Computed values

compound  space group  method  elastic Debye temperature [K]
AlLaAg2  R-3m  PBEsol  219.7
NbTi2Ge2Si4  C222  PBEsol  642.3